First-principles data

PBE+D3(BJ) predicts that ZrSSe (space group C2/m) (+1.5% [010] uniaxial strain) has a strain-induced change in total energy of 1.836 meV per atom and a tension-positive uniaxial stress of 1.674 GPa. GFN1-xTB (tight binding) predicts that SnGe$_7$Si$_4$ (space group P3m1) (under biaxial strain of +3% in the (0001) plane) has a strain-induced change in total energy of 17.34 meV per atom and a mean in-plane normal stress in the tension-positive convention of 3.656 GPa. DFT-LDA gives AlGa$_2$InSe$_6$ (space group R3) (-1% [0001] uniaxial strain) a strain-induced change in total energy of 0.702 meV per atom and a tension-positive uniaxial stress of -0.985 GPa. GGA-PBEsol gives GaIn$_3$P$_4$ (space group P-43m) (-1% [111] uniaxial strain) a strain-induced change in total energy of 0.903 meV per atom and a tension-positive uniaxial stress of -1.166 GPa.